Calculations on the (001) face of tetragonal Hf4NbC4 (I4/m, no. 87) with DFT-r2SCAN yield a work function of 3.65 eV.

With DFT-r2SCAN, we obtain for Hf5In (Cmmm) an incompressibility of 106 GPa.

With DFT-r2SCAN, we obtain for the (001) face of monoclinic RaSc2F8 (C2/m, no. 12) a surface energy of 0.35 J m⁻².

With DFT-r2SCAN, we obtain for monoclinic CrTiVTe4 (Cm, no. 8) an incompressibility of 51 GPa.

With DFT-HSE06, we obtain for monoclinic Rb2Bi4Se7 (P21/m, no. 11) a calculated band gap of 1.19 eV.

Calculations on rhombohedral HgAlSbTe (R3m, no. 160) with phonons at Γ and the response to a field (r2SCAN+rVV10) yield a static dielectric constant used in AMSET of 16.3 and a ħω_po of 11 meV.

Calculations on orthorhombic BeGeN2 (Pna21, no. 33) with perturbation theory (r2SCAN) yield an electronic contribution to the dielectric constant as entered in AMSET of 4.9.

With Boltzmann equation in the hybrid HSE06, we obtain for orthorhombic CaNb2O6 (Pbcn, no. 60) a κC/(κP + κC) at 300 K (phonon BTE, HSE06) of 15.31 %, a lattice thermal conductivity anisotropy ratio κ_max/κ_min at 300 K (BTE, HSE06) of 1.95, a phonon thermal conductivity κph at 300 K in the direction of poorest heat conduction, calculated with HSE06 of 2.86 W/(m·K), a mean ratio of phonon linewidth to phonon frequency at 300 K from the Boltzmann equation with HSE06 force constants of 2.13 % and an average κL at 300 K (HSE06, BTE) of 3.79 W/(m·K).

Calculations on Sc3MgAg4 (P4/mmm) with DFT-r2SCAN yield a D_calc of 6.29 g/cc, a decomposition energy ΔEd (compound minus competing phases) of 13 meV per atom, a cohesive energy (E_coh) of 3.41 eV/atom and a DOS(EF) of 0.65 per eV per atom.

With r2SCAN+U, we obtain for monoclinic Na3Cu2FeO6 (C2/m, no. 12) a frequency of the most intense IR-active mode of 383 cm^-1, a maximum IR mode intensity of 1836 km/mol per formula unit, a total IR intensity per unit volume of 49.44 km/mol per Å³, an IR intensity ratio I_max/ΣI of 30 % and a highest Γ-point phonon frequency without LO–TO splitting of 551 cm^-1.

Calculations on rhombohedral GdCuO2 (R-3m, no. 166) with DFT-r2SCAN yield a formation enthalpy of -2.50 eV/atom.

Calculations on orthorhombic SiSe (Pnma, no. 62) with DFT-r2SCAN yield an optical permittivity ε_opt of 15.04.